Simulation summary

SrSn2Se5 [C2/c]
functional: r2SCAN
net magnetic moment μ: 0.00 μ_B/atom

TeS₄O₁₄ [P2₁/c]
functional: r2SCAN+D4
net magnetic moment μ: 0.00 μ_B/atom

Be3SiO4 [C222]
functional: r2SCAN
net magnetic moment μ: 0.00 μ_B/atom

Li₂FeO₃ [C2/c]
functional: r2SCAN+U
net magnetic moment μ: 0.00 μ_B/atom

PdInF₅ [C222₁]
functional: r2SCAN
net magnetic moment μ: 0.00 μ_B/atom

Y4O5 [P-3m1]
functional: r2SCAN
remark: the magnetic order is undecided
net magnetic moment μ: 0.04 μ_B/atom

Ag₂HfGeO₅ [P2₁/c]
functional: r2SCAN
net magnetic moment μ: 0.00 μ_B/atom

Co₂TiIn [P6₃/mmc]
functional: r2SCAN
net magnetic moment μ: 0.00 μ_B/atom